Computed values

We ran transition-state theory on HSE06-D3(BJ)//r²SCAN+rVV10 on methoxo(methyl)bis(methylcyclopentadienyl)hafnium adsorbed on (0001) face of 4H-SiC with a single hydrogen atom on every outermost silicon (0.98 nm² cell, gas at 10 Pa) (remark: not checked against measurements; on the hexagonally stacked one of this polytype's two terraces) and found that its log10 θ_mol,eq (fractional, non-reactive) at 250 °C is -7.0. We ran transition-state theory on HSE06-D3(BJ)//r²SCAN+rVV10 on the reaction Hf(NMe2)4 → HfC8H24N4(H)* (in which the surface's O-H bond parts, with what it took from the surface in brackets; Hf(NMe2)4 = tetrakis(dimethylamido)hafnium) at a full inhibitor layer of benzotriazole (bound by benzotriazole + OH* → C6H4N3* + H2O; 4.2 per nm²) on amorphous HfO2 with 6.7 OH per nm² (1.19 nm² cell, gas at 10 Pa) (remark: not checked against measurements; a product has no bond to the surface, and might desorb; includes a rearrangement of the surface; one patch of a glass that a learned potential made; other bonds change too; the inhibitors move aside, over an unknown barrier; with estimated vibrations) and found that its common logarithm of the net per-site reaction rate in s⁻¹ at 150 °C, competition from other reactions ignored is -27.0, its common logarithm of the net per-site reaction rate in s⁻¹ at 250 °C, competition from other reactions ignored is -22.9 and its common logarithm of the net per-site reaction rate in s⁻¹ at 350 °C, competition from other reactions ignored is -20.1. When H2O adsorbed on a full inhibitor layer of octylphosphonic acid (bound by OctPO3H2 + NH2* → PC8H18O3* + NH3; 4.3 per nm²) on amorphous Si₃N₄ with 4.3 NH₂ and 4.3 NH per 100 Å² of surface (1.16 nm² cell) is calculated with rev-vdW-DF2//r²SCAN+rVV10 (remark: r2SCAN+rVV10 missed its lab check on layers' densities and losses; one patch of a glass that a learned potential made; the slab has a lower form), the energy of molecular adsorption, with negative values meaning bound is -0.07 eV. When the reaction [C6H6N]* + HfCpCl3 → Cl* + [C6H6N]Hf(C5H5)Cl2* (HfCpCl3 = trichloro(cyclopentadienyl)hafnium) at a full inhibitor layer of aniline (bound by aniline → C6H6N* + ½ H2; 2.7 per nm²) on bare (110) face of tungsten (1.48 nm² cell, gas at 10 Pa) is calculated with transition-state theory on rev-vdW-DF2//r²SCAN+rVV10 (remark: not checked against measurements; an unconfirmed saddle; with estimated vibrations), the common logarithm of the forward reaction rate coefficient (per second, from the adsorbed state) at 250 °C is 8.5. When MoCl5 adsorbed on a full inhibitor layer of bis(dimethylamino)dimethylsilane (bound by SiMe2(NMe2)2 → SiC4H12N* + C2H6N*; 1.3 per nm²) on clean C54-TiSi₂(001) surface (1.57 nm² cell) is calculated with transition-state theory on r²SCAN+rVV10 (remark: not checked against measurements; the inhibitors move aside, over an unknown barrier; the slab has a lower form; with estimated vibrations), the Arrhenius activation energy Ea,des for desorption of the intact molecule, T = 400 °C is 5.88 eV, the log10 of the attempt frequency for molecular desorption in s⁻¹ at 400 °C is 19.4, the base-10 logarithm of the rate constant for desorption of the intact molecule in s⁻¹ at 250 °C is -37.3, the base-10 logarithm of the rate constant for desorption of the intact molecule in s⁻¹ at 400 °C is -24.6 and the base-10 logarithm of the rate constant for desorption of the intact molecule in s⁻¹ at 550 °C is -16.6. When the reaction N-H* + Ru(EtCp)2 → N-Ru(EtCp)* + EtCpH (Ru(EtCp)2 = bis(ethylcyclopentadienyl)ruthenium) on θ-TaN(0001) slab with a complete layer of NH sitting where the next N atoms would be (0.89 nm² cell) is calculated with r²SCAN+rVV10 (remark: not checked against measurements), the overall reaction energy, separated reactants to separated products is 1.55 eV and the ΔE, separated reactants → separated products, annealed surface is 1.06 eV. When bis(ethylcyclopentadienyl)ruthenium adsorbed on a full inhibitor layer of phenylphosphonic acid (bound by PhPO3H2 → PC6H6O3* + ½ H2; 1.9 per nm²), less one molecule per cell, on bare (0001) face of ruthenium (1.57 nm² cell, gas at 10 Pa) is calculated with transition-state theory on rev-vdW-DF2//r²SCAN+rVV10 (remark: not checked against measurements; with estimated vibrations), the log10 θ_mol,eq (fractional, non-reactive) at 250 °C is -1.7. When MoCl5 adsorbed on a full inhibitor layer of acetic acid (bound by AcOH + OH* → C2H3O2* + H2O; 4.1 per nm²) on amorphous MoO₃, OH coverage 4.1 nm⁻² (native MoOx model) (1.46 nm² cell, gas at 10 Pa) is calculated with transition-state theory on HSE06-D3(BJ)//r²SCAN+rVV10 (remark: not checked against measurements; a structure isn't fully relaxed; one patch of a glass that a learned potential made; the reference layer relaxed to a lower form; with estimated vibrations), the log10 θ_mol,eq (fractional, non-reactive) at 400 °C is -7.3. When the reaction HfCl4 → HfCl3* + Cl* at a full inhibitor layer of pyridine (bound by pyridine → C5H4N* + ½ H2; 4.7 per nm²), less one molecule per cell, on bare (111) face of copper (1.48 nm² cell, gas at 10 Pa) is calculated with transition-state theory on rev-vdW-DF2//r²SCAN+rVV10 (remark: not checked against measurements; from a constrained structure, not a true saddle; the inhibitors move aside, over an unknown barrier; the top may be a constrained point on the way into the layer; with estimated vibrations), the common logarithm of the forward reaction rate coefficient (per second, from the adsorbed state) at 250 °C is 10.0 and the log10 of the rate constant of the reverse reaction in s⁻¹ at 250 °C is 12.1. We ran ωB97M-V//r²SCAN+rVV10 on the reaction O-H* + Ru(tmm)(CO)3 → O-Ru(CO)3(tmm·H)* (Ru(tmm)(CO)3 = tricarbonyl(trimethylenemethane)ruthenium) at a full inhibitor layer of phenol (bound by phenol + OH* → C6H5O* + H2O; 4.1 per nm²), less one molecule per cell, on amorphous SiO2 with 4.1 OH per nm² (1.45 nm² cell) (remark: not checked against measurements; one patch of a glass that a learned potential made; the slab has a lower form) and found that its reaction energy with the products still adsorbed, referenced to the separated reactants is 0.92 eV. When the reaction [C6H6N]* + ZrCp(NMe2)3 → NMe2* + [C6H6N]Zr(C5H5)(NMe2)2* (ZrCp(NMe2)3 = (cyclopentadienyl)tris(dimethylamido)zirconium) at a full inhibitor layer of aniline (bound by aniline → C6H6N* + ½ H2; 4.5 per nm²), less one molecule per cell, on bare TiN(100) (1.78 nm² cell, gas at 10 Pa) is calculated with transition-state theory on optB88-vdW//r²SCAN+rVV10 (remark: not checked against measurements; a product has no bond to the surface, and might desorb; other bonds change too; with estimated vibrations), the common logarithm of the net per-site reaction rate in s⁻¹ at 150 °C, competition from other reactions ignored is -22.9, the common logarithm of the net per-site reaction rate in s⁻¹ at 250 °C, competition from other reactions ignored is -19.8 and the common logarithm of the net per-site reaction rate in s⁻¹ at 350 °C, competition from other reactions ignored is -17.8. We ran transition-state theory on optB88-vdW//r²SCAN+rVV10 on the reaction MoF6 → MoF5* + F* on hydroxylated (0001) surface of wurtzite ZnO with 5.6 bridging OH groups per nm² (1.08 nm² cell, gas at 10 Pa) (remark: r2SCAN+rVV10 missed its lab check on sticking probabilities; includes a rearrangement of the surface; other bonds change too; the polar slab has an unscreened field) and found that its Arrhenius activation energy at 250 °C, relative to the adsorbed state is 0.18 eV, its common logarithm of the forward reaction rate coefficient (per second, from the adsorbed state) at 250 °C is 11.3 and its log10 of the forward rate per site in s⁻¹ at 250 °C, ignoring the reverse reaction is 4.2. We ran rev-vdW-DF2//r²SCAN+rVV10 on the reaction N-H* + MoO2Br2 → N-MoO2Br* + HBr on AlN(0001), with NH2 on three in four of the top Al atoms and NH3 on the rest (1.00 nm² cell) (remark: not checked against measurements; the polar slab has an unscreened field) and found that its ΔE, separated reactants → separated products, annealed surface is -0.15 eV. When the reaction [C2H5O]* + Hf(NMe2)4 → NMe2* + [C2H5O]Hf(NMe2)3 (Hf(NMe2)4 = tetrakis(dimethylamido)hafnium) at a full inhibitor layer of ethanol (bound by EtOH + OH* → C2H5O* + H2O; 5.7 per nm²), less one molecule per cell, on wurtzite CoO(0001) with 5.7 bridging OH per nm² (a model of native cobalt oxide) (1.40 nm² cell) is calculated with rev-vdW-DF2//r²SCAN+rVV10 (remark: not checked against measurements; in the adsorbed product the ligand only bridges to the surface; other bonds change too; this method nearly closes the oxide's gap), the reaction energy with the products still adsorbed, referenced to the separated reactants is 0.08 eV. We ran rev-vdW-DF2//r²SCAN+rVV10 on MoCl5 adsorbed on a full inhibitor layer of CF3COOH (bound by CF3COOH + OH* → C2O2F3* + H2O; 3.6 per nm²), less one molecule per cell, on amorphous Al₂O₃ with 7.2 OH/nm² (1.11 nm² cell) (remark: not checked against measurements; one patch of a glass that a learned potential made; the slab has a lower form) and found that its energy of molecular adsorption, with negative values meaning bound is -0.98 eV. We ran rev-vdW-DF2//r²SCAN+rVV10 on the reaction AlCl3 → AlCl* + Cl* + Cl* (in which further bonds part too) on bare (110) face of molybdenum (1.12 nm² cell) (remark: r2SCAN+rVV10 missed its lab check on barriers; the saddle may be that of another motion) and found that its activation barrier from the adsorbed state is 0.24 eV and its energy of the transition state with respect to the separated reactants is -2.42 eV. We ran transition-state theory on optB88-vdW//r²SCAN+rVV10 (no better than guessing on published processes) on the initial uptake of MoF6 with no inhibitor on TiN(111), with a full layer of NH in the places of the next N versus amorphous Si3N4 with 4.3 NH2 and 4.3 NH per nm² (precursor at 10 Pa) (remark: r2SCAN+rVV10 missed its lab check on sticking probabilities; first steps on ideal surfaces, not a film's selectivity; one patch of a glass that a learned potential made; the limits are for a further step that takes 1 s or no time; the slab has a lower form; this approach missed its lab check on selectivity; uptake on NH-covered TiN may be too high) and found that its lower limit of log10 of the uptake rate on NH-covered TiN over that on Si3N4 (400 °C) is -2.1, its lower limit of log10 of the uptake rate on NH-covered TiN over that on Si3N4 (550 °C) is -2.5, its upper limit of log10 of the uptake rate on NH-covered TiN over that on Si3N4 (400 °C) is 1.8 and its upper limit of log10 of the uptake rate on NH-covered TiN over that on Si3N4 (550 °C) is 0.5. When the reaction Ru(EtCp)2 → C14H17Ru* + H* (by C-H scission, and then H2O leaves to the gas; Ru(EtCp)2 = bis(ethylcyclopentadienyl)ruthenium) at a full inhibitor layer of pyridine (bound by pyridine → pyridine*; 1.9 per nm²) on disordered RuO₂ layer on Ru(0001), with 3.8 OH per nm² (a model of ruthenium's native oxide) (1.57 nm² cell, gas at 10 Pa) is calculated with transition-state theory on optB88-vdW//r²SCAN+rVV10 (remark: not checked against measurements; its electronic state is in doubt; one patch of a glass that a learned potential made; the reference layer relaxed to a lower form; with estimated vibrations), the Arrhenius activation energy at 250 °C, relative to the adsorbed state is 1.29 eV, the common logarithm of the forward reaction rate coefficient (per second, from the adsorbed state) at 250 °C is 1.1, the log10 of the rate constant of the reverse reaction in s⁻¹ at 250 °C is 9.9, the Arrhenius activation energy for product desorption into the gas phase at 250 °C is 0.54 eV, the log10(k_des/s⁻¹) of the gaseous product at 250 °C is 8.2 and the log10 of the reaction probability per surface collision at 250 °C is -6.5. When the reaction HfCl4 → HfCl3* + Cl* at a full inhibitor layer of (dimethylamino)trimethylsilane (bound by SiMe3(NMe2) → SiC5H14N* + H*; 2.7 per nm²) on clean CoSi₂(111) terminated by a Si-Co-Si trilayer (1.10 nm² cell) is calculated with r²SCAN+rVV10 (remark: not checked against measurements; a surface atom is drawn up, over an unknown barrier), the reaction energy with the products still adsorbed, referenced to the separated reactants is -0.12 eV. When MoCl5 adsorbed on a full inhibitor layer of ethanol (bound by EtOH + OH* → C2H5O* + H2O; 4.7 per nm²), less one molecule per cell, on amorphous Ta₂O₅ with 4.7 OH/nm² (1.27 nm² cell) is calculated with transition-state theory on HSE06-D3(BJ)//r²SCAN+rVV10 (remark: not checked against measurements; it binds more strongly between the inhibitors; one patch of a glass that a learned potential made; rates may be too high at low temperature; the slab has a lower form; with estimated vibrations), the base-10 logarithm of the rate constant for desorption of the intact molecule in s⁻¹ at 250 °C is 4.7, the base-10 logarithm of the rate constant for desorption of the intact molecule in s⁻¹ at 400 °C is 7.3 and the base-10 logarithm of the rate constant for desorption of the intact molecule in s⁻¹ at 550 °C is 8.9. We ran rev-vdW-DF2//r²SCAN+rVV10 on the reaction Ru(dmbd)(CO)3 → Ru(dmbd)(CO)2* + CO (Ru(dmbd)(CO)3 = tricarbonyl(2,3-dimethylbutadiene)ruthenium) on amorphous Si₂N₂O (1.7 NH₂/nm², 3.4 OH/nm², 3.4 NH/nm²) (1.18 nm² cell) (remark: not checked against measurements; its edge-sharing tetrahedra may be unusually reactive; one patch of a glass that a learned potential made; the slab has a lower form) and found that its reaction energy with the products still adsorbed, referenced to the separated reactants is 0.78 eV, its overall reaction energy, separated reactants to separated products is 0.97 eV and its energy of desorption of the volatile product is 0.19 eV.